DFT results

When NO on Ru(0001) is calculated with rev-vdW-DF2, the shortest N–Ru bond length between adsorbate and surface is 2.04 Å and the N–O bond distance in the adsorbate is 1.23 Å.